Crystal & Symmetry & Case & Functional & Remark & Result \\
\hline
bare zinc-blende ZnS(110) & - & Cl atom (bonded to Si, and to Zn of the surface) of intact adsorbed SiMe3Cl, adsorption density 0.82 nm⁻² & r2SCAN on r2SCAN+rVV10 geometries & - & atoms-in-molecules (AIM) charge on Cl in the ground state -0.75 e; net Bader charge of the core-ionized chlorine atom, core-hole charge included -0.03 e; ΔN$_{Bader}$ of the adsorbate (core-hole state minus ground state, overestimates charge transfer) 0.14 \\
Ru(0001) with one hcp-bound O atom per four top-layer Ru atoms (2×2 periodicity) & - & N atom (bonded to H and 2 C, and to Ru of the surface; donating an H bond to O) of intact adsorbed HNEt2, adsorption density 0.99 nm⁻² & r2SCAN ΔSCF on r2SCAN+rVV10 geometries & not checked against measurements & core-level N 1s binding-energy shift (relative to N bonded to H and 2 C in gaseous HNEt2, after adding the adsorbate-free surface's work function) 0.02 eV; initial-state part of the N 1s shift (relative to N bonded to H and 2 C in gaseous HNEt2, after adding the adsorbate-free surface's work function) 2.79 eV; final-state (screening) part of the N 1s shift (relative to N bonded to H and 2 C in gaseous HNEt2, after adding the adsorbate-free surface's work function) -2.77 eV \\
reaction Hf(NH2)CpCl2* → HfCp(NH)Cl2* + H* on Hf/N-terminated HfN(100) & - & - & rev-vdW-DF2 & this method missed its lab check; the barrier may be too low, as DFT didn't follow the whole path & activation barrier relative to the adsorbed reactant 1.34 eV \\
diffusion of F atoms along the Σ5 (210) symmetric tilt grain boundary ([001] tilt axis) in bcc Mo & - & - & r2SCAN & this method missed its lab check & energy barrier for interstitial fluorine migration parallel to [001] 0.55 eV; energy barrier for interstitial fluorine migration parallel to [1$\bar{2}$0] 1.78 eV \\
A-La$_2$O$_3$ & - & defect pair of oxygen-site nitrogen and an oxygen-site vacancy (NO–VO), charge 0, spin 1/2, on the O site with 6 La at a mean 2.73 Å and the O site with 4 La at a mean 2.39 Å, about Cs symmetry, nucleus: La with 6 O at 2.36 to 2.85 Å and 1 N at 2.41 Å, 5.49 Å from the atom with the most spin & PBEsol on HSE06 geometries & - & Voronoi atomic spin population ρ 0.001 electrons \\
amorphous gallium zinc oxide with an atomic Ga:Zn ratio of 1:2 & - & Ga atom (bonded to 4 O; 1.76 Å from the defect) at an O vacancy (charge +2; the missing O was bonded to 1 Ga and 3 Zn; nearest metals Ga at 1.8 Å, Zn at 2.2 Å, Zn at 2.3 Å, Zn at 2.3 Å and Zn at 3.1 Å) & LAK on r2SCAN geometries & such values missed their lab check; a learned potential made the glass & ⁷¹Ga quadrupole coupling constant (C_Q) 22.3 MHz \\
ordered Hf$_{0.5}$Zr$_{0.5}$O$_2$ & Pc & defect pair of zirconium-site lanthanum and hafnium-site tantalum (LaZr–TaHf), polar orthorhombic phase, Hf and Zr in alternate (001) planes, charge +1, spin 1/2, about C1 symmetry, nucleus: Ta with 7 O at 1.93 to 2.24 Å, part of the defect, 5.12 Å from the atom with the most spin & HSE06 & transition-metal guests' couplings missed their lab check; a lower, rearranged state exists; the PAW potential made test molecules' isotropic parts too large; the isotropic part lacks core polarization; in a test radical the isotropic part was over 25% off the all-electron value & A(¹⁸¹Ta) principal component (smallest in magnitude) -0.75 MHz; ¹⁸¹Ta hyperfine matrix eigenvalue with the middle absolute value -1.09 MHz; largest-magnitude principal value of A(¹⁸¹Ta) -1.16 MHz \\
surface reaction H$_2$* + I* → HI* + H* on the Si/Ti-terminated Ti$_5$Si$_3$(0001) surface & - & - & harmonic transition-state theory on optB88-vdW//rev-vdW-DF2 & the same calculation in rev-vdW-DF2 missed its lab check on barriers; the program warned about an electronic state; the barrier may be too low, as DFT didn't follow the whole path & log10 of the forward rate constant in s⁻¹ at 200 °C, per site at unit coverages -15.7; log10 of the forward rate constant in s⁻¹ at 300 °C, per site at unit coverages -10.9; log10 of the forward rate constant in s⁻¹ at 400 °C, per site at unit coverages -7.5; log₁₀(k_−1/s⁻¹), reverse step, per site with θ = 1 for each reacting adsorbate, T = 300 °C -0.8 \\
an O vacancy near the interface of SiO2 on the polar faces of Al0.25Ga0.75N & - & 1.0 Å into the amorphous SiO2 from interface 1, the metal face, (0001), of Al0.25Ga0.75N against SiO2, total charge +2, reaction: H in the O vacancy + H on a nearby anion → the vacancy + H2 & HSE06 + transition-state theory with a kT/h prefactor & one path at one site in one model; the H2 is bound to the site; not checked against measurements & decadic logarithm of the forward rate constant in 1/s, corrected for zero-point energy, at 125 °C 2.6; decadic logarithm of the forward rate constant in 1/s, corrected for zero-point energy, at 400 °C 7.1 \\
amorphous SiO$_2$ surface with 4.1 OH groups per nm² & - & band of the rock of CH3 bonded to Si (the 2nd highest in wavenumber of 3 such; one mode per cell) at the reacting site after the step O-H* + SiMe3(NEt2) → O-SiMe2(NEt2)* + CH4, simulation cell of 1.5 nm² & r2SCAN+rVV10 & not checked against measurements; one small patch, and a learned potential made the glass; the product may have lower forms & IR band intensity per simulation cell (electric field along the surface normal) 2.0 km/mol \\
the reaction SiCl4* → SiCl3* + Cl* on Si-terminated Mo3Si(110) precovered with 11.8 N per nm² & - & 1.35 nm² cell & optB88-vdW//rev-vdW-DF2 & the same calculation in rev-vdW-DF2 missed its lab check on clean surfaces' barriers; the layer has a lower arrangement that the search missed; the surface itself rearranges; counts from the reactant's rearranged layer; may include a further rebuilding of the surface; the clean surface's value is doubtful & transition-state energy relative to that on the clean surface, both referenced to the gas phase 0.00 eV \\
bare GaN(10-10) & - & ordered monolayer of the phosphonic acid C7H9O3P (R-PO(OH)2 → RPO3H* + H*, R = benzyl, H* on a surface anion), 4.06 molecules per nm², 2 per cell & r2SCAN+rVV10 on rev-vdW-DF2 geometries & not checked against measurements; protons moved, so the layer isn't quite the equation's product & grafting energy per molecule from the vapour onto the ungrafted surface (favourable when negative) -4.95 eV \\
amorphous indium gallium oxide with an atomic In:Ga ratio of 1:2 & - & O atom (bonded to 1 In and 2 Ga; 2.58 Å from the defect) at interstitial H (charge -1; as a hydroxyl; nearest metals In at 2.5 Å, In at 2.5 Å, Ga at 2.5 Å, Ga at 2.6 Å and In at 2.6 Å) & r2SCAN & not checked against measurements; a learned potential made the glass; metals trap two of the electrons, and in HSE06 such forms are almost never as stable as charge +1; without the cell's charged background, about 0.2 eV higher per unit of positive charge; with the core hole its sign may differ & initial-state contribution to the O 1s binding energy shift from the average over O atoms in the defect-free film -0.36 eV; initial-state chemical shift of the O 1s XPS binding energy from the same atom's defect-free value -0.38 eV \\
amorphous gallium zinc oxide with an atomic Ga:Zn ratio of 1:5 & - & O atom (bonded to 1 Ga and 3 Zn; 2.95 Å from the defect) at an O vacancy holding one H (charge +1; as H on metal; the missing O was bonded to 1 Ga and 3 Zn; nearest metals Zn at 1.7 Å, Zn at 2.1 Å, Zn at 2.2 Å, Ga at 3.0 Å and Zn at 3.4 Å) & r2SCAN & such values missed their lab check; a learned potential made the glass & NQCC C_Q for ¹⁷O -3.97 MHz; quadrupole asymmetry parameter η 0.74 \\
Al_1 on Ir(100) & - & - & r2SCAN+rVV10 & - & energy change when the adatom swaps with a surface atom 0.974 eV \\
rhombohedral perovskite AlLaO$_3$ & - & aluminum-site rhenium (ReAl) & r2SCAN with HSE06 band edges & spin-orbit coupling matters here, and is left out; less sure for a partly filled d or f shell; r2SCAN misplaces the host's 4f levels; the host's gap may be too narrow & trap level E$_t$ − E$_v$ (3+/4+) 1.46 eV; trap depth E$_c$ − E$_t$ (3+/4+) 3.85 eV; trap level E$_t$ − E$_v$ (2+/3+) 1.91 eV; trap depth E$_c$ − E$_t$ (2+/3+) 3.41 eV; trap level E$_t$ − E$_v$ (+/2+) 2.35 eV; trap depth E$_c$ − E$_t$ (+/2+) 2.97 eV \\
gas-phase dissociation SePh2 → SePh + Ph & - & - & PBE0-D3(BJ)//ωB97X-D3(BJ) & not checked against measurements & dissociation energy at 0 K 3.00 eV \\
solid Fe(C8H13SeSi)(C5H5) (C8H13SeSi has SMILES C[Si](C)(C)[Se]c1ccc[cH-]1) & - & Pnma molecular crystal, 4 f.u. per primitive cell & rev-vdW-DF2 & this method missed its lab check on differences between like compounds; melting and decomposition are ignored; this method overstates metal-organics' vapor pressures, on average over tenfold; this functional's sublimation energies depend on the pseudopotentials & common logarithm of the equilibrium vapor pressure in Pa at 25 °C -1.7; common logarithm of the equilibrium vapor pressure in Pa at 50 °C -0.2; common logarithm of the equilibrium vapor pressure in Pa at 100 °C 2.1; common logarithm of the equilibrium vapor pressure in Pa at 150 °C 3.9; temperature at which the vapour pressure of the solid reaches 1 Torr 373 K \\
gas-phase SiH$_2$ClCH$_3$···AlH$_3$ adduct formed prior to ligand exchange to SiH$_3$Cl and AlH$_2$(CH$_3$) & - & S = 0 & PW6B95-D3(BJ)//ωB97X-D3(BJ) & not checked against measurements & ΔH(298 K) relative to separated reactants -41.3 kJ mol⁻¹ \\
the reaction CH3CH(CH)O* → CH3CHCH* + O* on Si/Ti-terminated C54-TiSi2(131) (axes a < b < c) & - & - & RPBE//rev-vdW-DF2 & - & activation barrier relative to the adsorbed reactant 0.69 eV \\
Zn replacing Al near the interface of an amorphous Al$_2$O$_3$ layer on amorphous InGa$_3$Zn$_2$O$_8$ & - & layer: amorphous Al$_2$O$_3$, distance from interface 2: 2.0 Å, bonded atoms: 4 O & HISS & one site in one model; a metastable level in HSE06; the same calculation in HSE06 missed its lab check & ε(0/-1) − E$_{VBM}$, a-InGa$_3$Zn$_2$O$_8$ 2.10 eV \\
α-Al$_2$O$_3$ & - & defect pair of aluminum-site gallium and an aluminum-site vacancy (GaAl–VAl), charge 0, spin 3/2, about C1 symmetry, nucleus: Al with 6 O at 1.82 to 1.98 Å, 4.69 Å from the atom with the most spin, mean of 2 alike & HSE06 & a state with opposed spins is lower; the ground state is unsure; the isotropic part lacks core polarization & isotropic ²⁷Al HFCC -8.29 MHz; axial part b of the aluminum-27 hyperfine interaction (A∥ = A$_{iso}$ + 2b) 0.48 MHz \\
CHCHCCH(O)CH$_2$CHCC(a) → CHCHCCHO(a) + CH$_2$CHCC(a) on the rhodium (100) surface & - & - & r2SCAN+rVV10//rev-vdW-DF2 & the same calculation in rev-vdW-DF2 missed its lab check & activation barrier relative to the adsorbed reactant 0.78 eV \\
diamond cubic Si & - & defect pair of a substitutional nitrogen atom and a substitutional platinum atom (NSi–PtSi), total magnetic moment 0 μB for q = +1 and 1 μB for q = 0 & r2SCAN & one charge is never the lowest (negative U); such values missed their lab check & Franck–Condon energy E$_{FC}$ in final charge state +1, from the ground-state geometry of initial charge state 0 0.10 eV; dimensionless Huang–Rhys coupling constant S for the defect relaxing in charge state +1 from its charge 0 geometry 4.4; ħω_eff, charge state q = +1, along the +1/0 configuration coordinate 22 meV; Franck–Condon energy E$_{FC}$ in final charge state 0, from the ground-state geometry of initial charge state +1 0.08 eV; dimensionless Huang–Rhys coupling constant S for the defect relaxing in charge state 0 from its charge +1 geometry 3.5; ħω_eff, charge state q = 0, along the +1/0 configuration coordinate 22 meV \\
a single Co adatom at a close-packed step of Pd(100) & - & - & transition-state theory on RPBE with PBEsol's prefactor & the same calculation in r2SCAN+rVV10 missed its lab check on barriers; the slab's magnetism may be an artefact & hopping rate per path along the step edge, at its foot, at 25 °C 220 s⁻¹; hopping rate per path along the step edge, at its foot, at 100 °C 28000 s⁻¹; hopping rate per path along the step edge, at its foot, at 250 °C 6.7e+06 s⁻¹; hopping rate per path along the step edge, at its foot, at 400 °C 1.4e+08 s⁻¹ \\
one P atom + pristine 1L-WSe$_2$ (1H phase, no substrate) & - & at its landing site & HSE06-D3(BJ) on r2SCAN+rVV10 geometries & - & magnetic moment from the integrated net spin density 1 μ_B; calculated band gap at Γ for a periodic sheet of 81 atoms 1.19 eV \\
amorphous indium gallium zinc oxide with an atomic ratio of In:Ga:Zn = 2:1:1 & - & Zn atom (bonded to 4 O; 3.72 Å from the defect) at an O vacancy holding one H (charge -1; as H on metal; the missing O was bonded to 1 Ga and 2 Zn; nearest metals Zn at 1.6 Å, Ga at 1.6 Å, Zn at 2.6 Å, Zn at 2.7 Å and Zn at 3.4 Å) & r2SCAN & not checked against measurements; a learned potential made the glass; it may ionize in a larger cell; metals trap two of the electrons, and in HSE06 such forms are almost never as stable as charge +1; without the cell's charged background, about 0.2 eV higher per unit of positive charge; with the core hole its sign may differ & initial-state contribution to the Zn 1s binding energy shift from the average over Zn atoms in the defect-free film 0.00 eV; initial-state chemical shift of the Zn 1s XPS binding energy from the same atom's defect-free value -0.16 eV \\
InGaZnO$_4$ (amorphous, low density, 5.24 g/cm³) & - & O atom (neighbours Ga at 1.95 Å (which has 5 O), In at 2.07 Å (5 O), In at 2.07 Å (6 O)), quenched sample no. 6, free of defects, convolved with a 1 eV broadening function, energies calibrated on the observed peak of ZnO & LAK with a full core hole on r2SCAN geometries & not checked against measurements; a learned potential made the glass & cross section at the 1st of 2 maxima in the O K-edge NEXAFS spectrum 0.87 Mb; O K-edge XAS peak cross-section (peak 2 of 2) 0.60 Mb \\
the aqueous cleavage of the Si-N bond of SiF3-NHBH2 (a cluster model of SiBN) by HF with H3O⁺ & - & 3 further explicit waters, etchant at 1 mol/L, its parts already together, associative path & ωB97M-V/C-PCM//B3LYP-D4 & this method missed its lab check & relative Gibbs energy of the pre-reactive complex (25 °C, separated reactants as zero) 40.4 kJ mol⁻¹; Gibbs free energy difference ΔG at 25 °C of transition state 1 (Si-F formation accompanied by H transfer) with respect to the sum of the isolated reactants 64.5 kJ mol⁻¹; Gibbs energy change from the separated reactants to the first intermediate (adduct) at 25 °C 66.5 kJ mol⁻¹; Gibbs free energy of the second transition state (H transfer) relative to the separated reactants at 25 °C 75.8 kJ mol⁻¹; free energy of intermediate 2 (an adduct) with respect to the isolated reactants at 25 °C 19.7 kJ mol⁻¹; Gibbs free energy of the product complex relative to the separated reactants at 25 °C -11.2 kJ mol⁻¹ \\
ZrSi$_2$ & Cmcm & vacancy-mediated palladium diffusion, replacing Si, paired with a vacancy on the Si sublattice, axis lengths c < a < b & r2SCAN & not checked against measurements & vacancy–solute binding energy, positive for attraction -0.26 eV \\
ZnO (0001) surface & P6$_3$mc & wurtzite, 20.9 Å slab relaxed in the 1×1 cell, cleaved between planes 1.98 Å apart, Zn-terminated on one face and O-terminated on the other & r2SCAN & may depend on the slab's thickness; on a k-mesh that may miss the band edges & calculated slab E$_g$ (incl. surface states) 0.00 eV \\
the product complex of the gas-phase protolysis Rh(hfac)(CO)2 + HCl → RhCl(CO)2 + Hhfac & - & singlet; Hhfac: hexafluoroacetylacetone (enol), hfac: hexafluoroacetylacetonate & PW6B95-D3(BJ)//ωB97X-D3(BJ) & not checked against measurements & ΔH(298 K) relative to separated reactants -7.8 kJ mol⁻¹ \\